The (100) facet of barium nickel tungsten oxide Ba2NiWO6 in Fm-3m (outermost layer a half-occupied layer of Ba, subsurface O, from the bulk band edges) was studied in r²SCAN+U, where its VBM depth below vacuum equals 4.0 eV.